First-principles data

Task: estimate the r2SCAN shifted to the HSE06 gap result for K2DyPuO6 (space group Fm-3m) (remark: 4f levels left out).
Answer: static refractive index n(0) 2.13, electronic dielectric constant 4.55, n at 589 nm 2.27, Abbe no. 9.3, threshold energy for direct absorption of 1 per micrometer 3.20 eV and theoretical absorption threshold measured from the band-gap energy 0.03 eV

Q: What does r2SCAN shifted to the HSE06 gap + SOC give for I4 Mg1 Pb1 (space group C2/m, No. 12)?
A: The static refractive index n(0) is 2.34, the electronic dielectric constant is 5.47, the n at 589 nm is 2.55, the optical birefringence (λ → ∞) is 0.154, the birefringence at 589 nm is 0.209 and the threshold energy for direct absorption of 1 per micrometer is 2.72 eV.

Task: estimate the r2SCAN shifted to the HSE06 gap result for NaHgF3 (space group P213).
Answer: static refractive index n(0) 1.58, electronic dielectric constant 2.51, n at 589 nm 1.61, Abbe no. 30, threshold energy for direct absorption of 1 per micrometer 4.48 eV and theoretical absorption threshold measured from the band-gap energy 1.28 eV

Q: What does r2SCAN+rVV10 shifted to the HSE06 gap give for La1 Mg3 Sb3 (space group R-3, No. 148)?
A: The static refractive index n(0) is 3.25, the electronic dielectric constant is 10.6, the n at 589 nm is 4.53, the optical birefringence (λ → ∞) is 0.151, the birefringence at 589 nm is 0.120 and the threshold energy for direct absorption of 1 per micrometer is 1.78 eV.